First-principles data

We ran r2SCAN on ScGe3O6H3 (space group R3m) (pressure: 1.5 GPa) and found that its hole effective mass (harmonic mean over directions) is 3.485 m_0.
When C14H14N4O6 (space group P-1) (-2.4% [010] uniaxial strain) is calculated with rVV10, the strain energy per atom is 0.248 meV/atom and the uniaxial stress σ (positive in tension) is -0.376 GPa.
When RbIn2TiCl6 (space group R3) is calculated with PBEsol, the calculated band-gap energy is 0.00 eV.
We ran rev-vdW-DF2 on KOsOCl4 (space group C2/m) (+1.6% [010] uniaxial strain) and found that its DOS near E_F (about ±0.2 eV) is 0.654 states/eV per atom, its spin polarization near the Fermi level is -49.32 %, its largest atomic spin magnetic moment is 0.560 μ_B, its strain energy per atom is 3.682 meV/atom and its uniaxial stress σ (positive in tension) is 3.400 GPa.